First-principles data

- alpha-Si$_3$N$_4$ (#159), Al interstitial ($\mathrm{Al_{i}}$): DD-RSH-CAM (remark: a lower state may be missing; the guest may have taken a host atom's site; this method missed its lab check) ε(2+/+) − E$_v$ 2.95 eV, E$_c$ − ε(2+/+) 4.30 eV, ε(+/0) − E$_v$ 4.03 eV, donor ionization energy (+/0) 3.22 eV, acceptor ionization energy (0/-) 4.68 eV, E$_c$ − ε(0/-) 2.57 eV
- 4H-SiC (#186), W at the C position (WC), on the 2b site with 4 Si neighbours at a mean 1.88 Å: DD-RSH-CAM (remark: spin-orbit coupling matters here, and is left out; less sure for a partly filled d or f shell) acceptor ionization energy (0/-) 3.09 eV, E$_c$ − ε(0/-) 0.25 eV